Within r2SCAN+U, Mg30ZnFeO32 in P4/mmm is found to have a density of 3.79 g/cm³ and an energy above competing phases of 5 meV/atom.

Within r2SCAN, monoclinic LaGdUO6 in P2_1/m is found to have a net moment of 0.00 μB per atom.

BaSr3In2O6Cl2 in P21 was studied in r2SCAN+rVV10, where its shear modulus equals 40 GPa and its Young's modulus equals 103 GPa.

Within r2SCAN, cubic Hf7Ta2C4N5 in Fm-3m is found to have a volume of 11.7 Å³ per atom.

Within band alignment in G0W0 (on r2SCAN's bands), the (001) surface of Ge7Se12Cl4 in P-4 is found to have an ionisation energy by G0W0 at the most stable face of 7.63 eV and an electron affinity by G0W0 of 4.42 eV.

orthorhombic TaVO2F6 in Amm2 was studied in r2SCAN+rVV10, where its net moment equals 0.00 μB per atom.

ReAl6 in Cmcm was studied in r2SCAN, where its volume equals 16.0 Å³ per atom.

triclinic Zn16Ge15BiSb31Te in P1 was studied in HSEsol, where its net moment equals 0.00 μB per atom.

orthorhombic Ta4BC3 in Cmcm was studied in r2SCAN, where its density equals 14.31 g/cm³, its energy above competing phases equals 9 meV/atom, its cohesive energy equals 8.34 eV/atom and its states at Fermi level equals 0.26 per eV per atom.

monoclinic K2ZnZrSeS3 in Cm was studied in r2SCAN, where its density equals 3.51 g/cm³, its energy above competing phases equals 33 meV/atom and its cohesive energy equals 4.01 eV/atom.

Within HSE06, rhombohedral Ba2AlSe3 in R-3c is found to have a computed band gap of 2.38 eV.

NiMn2TiO6 in R-3 was studied in r2SCAN+U, where its bulk modulus equals 191 GPa.

Within HSE06, trigonal Hg3Ti5Br10 in P3m1 is found to have a computed band gap of 0.07 eV.

rhombohedral Gd3BiO6 in R-3 was studied in r2SCAN, where its volume equals 15.5 Å³ per atom.

Within r2SCAN, tetragonal W7Tc2Si in P4/mmm is found to have a volume of 15.2 Å³ per atom.

Within r2SCAN, orthorhombic CoRh2 in Immm is found to have a net moment of 1.29 μB per atom.

Within r2SCAN, tetragonal Ca3In2N3 in I4/mmm is found to have a bulk modulus of 76 GPa.

Within r2SCAN, a rhombohedral LiSrLa3ZnSb2O12(01-12) slab in R3 is found to have a surface energy of 1.11 J/m².

trigonal Al2SiS2 in P-3m1 was studied in QSGW, where its computed band gap equals 1.85 eV.

A substitutional Li impurity at the Zn site (Li_Zn) in tetragonal Zn2AsBr in I-42d was studied in r2SCAN+rVV10, against HSE06's band edges, where its defect's acceptor level, above the valence-band top equals 0.92 eV and its defect's deepest level, from the nearer band edge equals 0.92 eV.

a trigonal Y2CF2(0001) slab in P-3m1 was studied in r2SCAN, where its surface energy equals 0.36 J/m².

Within r2SCAN, tetragonal SrAgCuSiTe4 in I-4 is found to have an energy of formation of -0.54 eV per atom.

a triclinic Y9Hf10N20(010) slab in P-1 was studied in r2SCAN, where its surface energy equals 1.64 J/m².

tetragonal RbAlF4 in P4/mbm was studied in r2SCAN+rVV10, where its energy of formation equals -3.70 eV per atom.

monoclinic Mg2Cd5Zn2S9 in C2 was studied in the study of doping limits (r2SCAN+rVV10, against HSE06's band edges), where its p-type doping limit above the valence-band top equals 0.13 eV and its n-type doping limit below the conduction-band bottom equals -0.36 eV.

Within r2SCAN, cubic HeLa8N8 in F-43m is found to have an energy of formation of -1.36 eV per atom.

GeWO4 in Cmmm was studied in r2SCAN+U, where its net moment equals 0.00 μB per atom.

Within r2SCAN+rVV10, against HSE06's band edges, H in an interstitial position (H_i) in monoclinic SnAs in C2/m is found to have a formation energy of interstitial H⁺ at the valence-band top of 1.07 eV.

cubic HgIn2Se2S2 in F-43m was studied in r2SCAN+rVV10, where its shear modulus equals 19 GPa and its Young's modulus equals 52 GPa.

monoclinic Ti2Pd5 in C2/c was studied in r2SCAN, where its bulk modulus equals 174 GPa.

tetragonal Zn2SnSe4 in I-4 was studied in r2SCAN+rVV10, where its energy of formation equals -0.64 eV per atom.

Within HSE06, monoclinic NaCuO2 in C2/m is found to have a volume of 11.4 Å³ per atom.